When HfCl4 adsorbed on a full inhibitor layer of diethyl sulfide (bound by Et2S → C2H5S* + C2H5*; 2.7 per nm²), less one molecule per cell, on bare W(110) (1.48 nm² cell) is calculated with rev-vdW-DF2//r2SCAN+rVV10 (remark: not checked against measurements), the molecular adsorption energy (negative if bound) is -2.13 eV.

When one W atom on substrate-free monolayer 1H-WS₂ with an isolated O_S point defect in the top S sublayer is calculated with rev-vdW-DF2 on r2SCAN+rVV10 geometries (remark: the same calculation in r2SCAN+rVV10 missed its lab check; a lower state that displaces an atom of the sheet isn't counted), the binding energy at the most stable site, relative to the free atom (positive = bound) is 3.87 eV and the relative energy of the deepest site (zero: adatom on pristine sheet) is -2.24 eV.